| crystal | symmetry | system | theory | remark | m<sub>e</sub>* [mₑ] |
|---|---|---|---|---|---|
| Bi<sub>2</sub>Te<sub>3</sub> | R3m, #160 | 2D sheet, 2-layer stack | r2SCAN+D4 | - | 0.10 |
| ordered Mg<sub>0.25</sub>Zn<sub>0.75</sub>S<sub>0.5</sub>Te<sub>0.25</sub>Se<sub>0.25</sub> | Pm, #6 | - | HSE06 | - | 0.19 |
| ordered Ba<sub>1.5</sub>Sr<sub>0.5</sub>Cu<sub>2</sub>O<sub>3</sub> | P1, #1 | - | r2SCAN | - | 0.88 |
| CsSnF<sub>2</sub>Br | Cm, #8 | - | BEEF-vdW | doubtful | 0.62 |
| Cu<sub>2</sub>ZnSiO<sub>4</sub> | C2/m, #12 | - | r2SCAN+rVV10 | - | 0.54 |
| CsRb2LaF6 | C2/m | - | vdW-DF3-opt1 | - | 0.54 |
| Mg2Cr2O7 | C2/m | - | r2SCAN+rVV10 | - | 1.88 |
| ordered In<sub>0.2</sub>Al<sub>0.8</sub>As<sub>0.2</sub>Sb<sub>0.8</sub> | R3m, #160 | - | r2SCAN+D3(BJ)-ATM | - | 0.11 |
| ordered Si<sub>0.5</sub>Ge<sub>0.5</sub>BiTe<sub>3</sub> | P31m, #157 | - | HSE06+D3(BJ) | - | 0.16 |
| ordered Mg<sub>0.25</sub>Cd<sub>0.75</sub>Se<sub>0.25</sub>Te<sub>0.75</sub> | Pm, #6 | - | PBEsol | - | 0.08 |
| LiCuAg2Cl4 | I-42m | - | GFN1-xTB (tight binding) | - | 0.94 |
| Ga<sub>2</sub>Si<sub>2</sub>O<sub>7</sub> | C2/m, #12 | - | r2SCAN+D4 | - | 0.40 |